Simulation summary

Q: What does PET-OMat (a learned potential that was trained on PBE), at its own relaxed structure and not DFT's give for cerium tetraboride in P4/mbm?
A: The enthalpy of formation is -0.62 eV atom⁻¹.